First-principles data

4H-silicon carbide, substitutional tellurium impurity at the carbon site ($\mathrm{Te_{C}}$), 4H polytype, quasicubic carbon site, +2 charge state, defect density 1 × 10²⁰ cm⁻³, without phonon-electron scattering | r²SCAN + T-matrix and Boltzmann transport (remark: this method missed its lab check on dopants that give free carriers) | ⟨τ$_{ph}$-def⁻¹⟩ at 2 THz (mass difference only): 1.6 ns⁻¹ | ⟨τ$_{ph}$-def⁻¹⟩ at 3 THz (mass difference only): 14 ns⁻¹ | ⟨τ$_{ph}$-def⁻¹⟩ at 4 THz (mass difference only): 110 ns⁻¹ | ⟨τ$_{ph}$-def⁻¹⟩ at 6 THz (mass difference only): 280 ns⁻¹ | ⟨τ$_{ph}$-def⁻¹⟩ at 8 THz (mass difference only): 76 ns⁻¹ | ⟨τ$_{ph}$-def⁻¹⟩ at 12 THz (mass difference only): 77 ns⁻¹